Computed values

Within r2SCAN+rVV10 on r2SCAN geometries, the recoil ejection of Cl from the surface of Si(111) with an on-top H monolayer (one per top Si) plus an additional 1.7 HCl per nm² (1.15 nm² slab at 0 K, Cl launched along the outward normal from 0.26 Å below the top atom, 1 bond to substrate Si) (remark: the same calculation in r2SCAN missed its lab check on differences between elements' cohesive energies) is found to have an energy cost of removing a neutral chlorine atom with all atomic positions fixed of 4.27 eV.